Simulation summary

We ran r²SCAN+rVV10 on a (110)-oriented film of boron phosphide (approximately 11 Å thick) and found that its electron affinity is 5.3 eV.
We ran LAK on an InGaAs$_{2}$(100) slab in No. 31 (d$_{slab}$ = 4.2 Å) (remark: doubtful: it includes the strain energy of another functional's geometry) and found that its E$_{surf}$ is 0.5 J/m2.
We ran MACE-MPA-0 (machine-learned potential) on SrCa$_{3}$ in No. 221 and found that its θ$_{D}$ from the mean sound velocity is 176.0 K.
We ran DFT-LDA on a cobalt distannide(101) slab in No. 140 (d$_{slab}$ = 8.2 Å) and found that its density of electronic states g(E) within roughly 0.2 eV on either side of the Fermi level is 0.695 states/eV per atom.
We ran SevenNet-0 (machine-learned potential) on Ti substituting for Nb in WC-type NbN in P-6m2 (1 in 18) and found that its substitution energy E$_{sub}$ is -1.2 eV.
When the (100) surface of WMoIn2As2 in C2/m (9.3 Å film) is calculated with PET-OMat-S (machine-learned potential), the E$_{surf}$ is 0.2 J/m2.
We ran DFT (PBEsol) on In substituting for Ge in a sheet of GeS2 (12.5% In) and found that its geometric thickness (center to center of the outermost atoms) is 3.139 Å, its average distance from the impurity site to the 4 nearest atoms is 2.463 Å and its relative change in area per atom is 0.925 %.
When chalcopyrite magnesium silicon nitride is calculated with PET-OMAD-S (machine-learned potential), the ΔE$_{f}$ is -1.3 eV atom⁻¹.
We ran PBE+D3(BJ) on a 2D sheet of silicon disulfide in No. 14 (1L) and found that its cleaving energy is 0.3 J/m2.
We ran SCAN on V substituting for Hf (site 1 of 2) in Hf3ZrO8 in Pmm2 (1 in 6) (remark: doubtful) and found that its net spin magnetic moment per cell is 1 μ_B.
We ran PBEsol+U on a rock-salt nickel oxide(001) slab (d$_{slab}$ = 6.1 Å) (remark: doubtful: it includes the strain energy of another functional's geometry) and found that its E$_{surf}$ is 0.4 J/m2.
When the (001) surface of Cu2Sb-type MnAlGe in P4/nmm (11.7 Å film) is calculated with DFT-LDA (remark: doubtful: it includes the strain energy of another functional's geometry), the E$_{surf}$ is 1.7 J/m2.